formula & symmetry & system & method & remark & ionization energy [eV] & experimental value \\
\hline
PbO & P4/nmm, #129 & freestanding sheet, 4-layer stack & HSE06@PBE & - & 4.9 & - \\
SrH2 & Fm-3m & (110) surface, 8.3 Å film & r²SCAN & - & 3.6 & - \\
Al₂O₃ (112̄0) & R3m, #160 & 7.5 Å thick film & PBEsol & - & 6.7 & - \\
TiPdSi (110) & F4̄3m, #216 & 8.2 Å thick film & HSE03 & doubtful: the step to a band edge, which was taken from another method's bands, may not hold here & 4.2 & - \\
ordered InP₀.₂As₀.₈ (112̄0) & R3m, #160 & 8.6 Å thick film & PBEsol & - & 5.0 & - \\
Al₃PAs₂ (112̄0) & P3m1, #156 & 6.0 Å thick film & PBE0@PBE & - & 6.2 & - \\
ordered Si₀.₅Ge₀.₅ (101̄0) & R3̄m, #166 & 4.6-Å-thick slab passivated with hydrogen & HSE06@PBE & - & 5.5 & - \\
SnS₂ & - & freestanding sheet & PBE+D3(BJ) & - & 6.7 & - \\
BaZnAsF (100) & P4/nmm, #129 & 4.2 Å thick film & PBE & - & 4.0 & - \\
hexagonal CdSe (101̄0) & - & 7.6 Å thick film & PBE & - & 5.7 & CdSe (wurtzite, P63mc): ionisation energy = 6.62 eV (photothreshold) \\
zinc blende GaN (110) & F4̄3m, #216 & 11.3 Å thick film & PBE & - & 5.8 & GaN (P63mc): ionisation energy = 7.5 eV (p-type; sum of electron affinity and band gap) \\
LiCuClBr (112̄0) & P3m1, #156 & 5.8 Å thick film & PBEsol & - & 5.4 & - \\
YNbO4 & P21 & (100) surface, 5.1 Å film & HSE06@PBE & - & 7.9 & - \\
HInO2 & Pmn21 & (100) surface, 11.7 Å film & HSE06@PBE & - & 7.7 & - \\
ZrSiC₂ (112̄0) & R3m, #160 & 8.2 Å thick film & PBE & - & 3.4 & - \\
α-GeTe & R3m & (11-20) surface, 8.5 Å film & MS2 & - & 4.9 & - \\
rock-salt CaSe & Fm-3m & (001) surface, 14.9 Å film & BLYP & - & 4.6 & - \\
Cu₂WS₄ & - & freestanding sheet & HSE03 & - & 6.3 & - \\
InGa₂As₃ (112̄0) & P3m1, #156 & 6.2 Å thick film & PBEsol & - & 5.0 & - \\
Y₂O₂Te (100) & I4/mmm, #139 & 7.8 Å thick film & PBEsol & - & 2.9 & - \\
TiSiO₄ (100) & Cmmm, #65 & 15.6 Å thick film & HSE06 & - & 8.6 & - \\
CdCl₂ & R3̄m, #166 & freestanding sheet, 2-layer stack & HSE06@PBE & - & 8.9 & - \\
InGa₂N₃ (100) & Cmc2₁, #36 & 5.0 Å thick film & WC & - & 5.9 & - \\
Mo3S4Se2 & - & sheet & HSE06@PBE & - & 5.8 & - \\
ordered InTe₀.₅Se₀.₅ & Pmn2₁, #31 & freestanding sheet, 2-layer stack & PBEsol+D3(BJ) & - & 5.3 & - \\
ε-GaTe & - & freestanding sheet, 3-layer stack & optB86b-vdW & - & 4.9 & GaTe (C2/m): ionisation energy = 4.95 eV \\
monoclinic HfO2 & P21/c & (010) surface, 5.2 Å film & PBE0@PBE & - & 5.5 & - \\
ordered In₀.₅Ga₀.₅S₀.₅Se₀.₅ & R3m, #160 & freestanding sheet, 2-layer stack & PBE0@PBE & doubtful & 6.1 & - \\
TiPBr & P3m1, #156 & freestanding sheet, 1 ML & LDA & doubtful & 5.7 & - \\
CdPTe3 & R-3 & sheet, 1 layer & PBE & - & 5.0 & - \\
2H-WTe2 & P63/mmc & sheet, 3 layers & PBE+rVV10L & - & 4.7 & - \\
CsRbGa2S4 & C2 & (100) surface, 17.7 Å film & HSE06@PBE & - & 5.8 & - \\